Computed values

transition-state theory on HSE06-D3(BJ)//r2SCAN+rVV10 gives WF6 adsorbed on a full inhibitor layer of acetic acid (bound by AcOH + NH2* → C2H3O2* + NH3; 4.3 per nm²), less one molecule per cell, on amorphous Si3N4 with 4.3 NH2 and 4.3 NH per 100 Å² of surface (10 Pa gas pressure, 1.16 nm² cell) (remark: not checked against measurements; one patch of a glass that a learned potential made; the slab has a lower form; with estimated vibrations) a log10 of the fractional coverage of physisorbed or chemisorbed intact molecules in equilibrium with the gas at 400 °C, not counting reactions of -8.3.